First-principles data

We ran TM on BaSrMg4 [#44] and found that its calculated bandgap energy is 0.0 eV. We ran DFT-r2SCAN on Pb6CdSTe6 [#160] (biaxial ε∥ = -0.75%, (0001) plane) and found that its calculated bandgap energy is 0.8 eV. When CdLuAsS [#160] (same cell size and shape as CdInAsS) is calculated with AM05, the calculated bandgap energy is 0.8 eV. When MgLa2Ag [Fm-3m] is calculated with DFT-r2SCAN, the calculated bandgap energy is 0.0 eV.